Computed values

the TaW (010) surface (Cmme) (d_slab = 6.9 Å) was studied in r²SCAN, where its work function equals 4.88 eV.

the rock-salt HfC (001) surface (Fm-3m) (d_slab = 9.2 Å) was studied in PBE, where its work function equals 3.97 eV. Experiment gives HfC (Fm-3m) a work function of 3.47 eV (298 K).

Within PBE, the ullmannite NiSbS (001) surface (d_slab = 8.8 Å) is found to have a work function of 4.46 eV.

Within r²SCAN, the (100) surface of NbP2 (C2/m) (3.9 Å film) is found to have a work function of 4.20 eV.

The (100) surface of Sc3RuC4 (Immm) (8.2 Å film) was studied in PBEsol, where its work function equals 3.62 eV.

The (10-10) surface of BaMg2 (P63/mmc) (16.8 Å film) was studied in LDA, where its work function equals 2.62 eV.

the TaSiC2 (10-10) surface (P63mc) (d_slab = 13.9 Å) was studied in PBE, where its work function equals 4.03 eV.

Within PBE, the h-TiAl2 (010) surface (d_slab = 6.1 Å) is found to have a work function of 4.22 eV.